Cd₂Hg₂S₃Se [#6], point defect I_Se, 1 out of 4; DFT (PBEsol) (remark: doubtful); substitution energy 0.20 eV
Ta-Sn compound Ta₃Sn [#223], point defect Zn_Ta, 1 out of 24; r2SCAN meta-GGA; substitution energy 0.62 eV
hafnium titanium germanide Hf₃Ti₂Ge₃ [#193], point defect Pb_Ge, 1 out of 12; r2SCAN meta-GGA; substitution energy 2.07 eV
NbMo₃S₃Se₅ [#8], point defect Bi_Se (site 3 of 5), 1 out of 10; SevenNet-0 (machine-learned potential) (remark: doubtful: it includes the strain energy of another functional's geometry); substitution energy 1.55 eV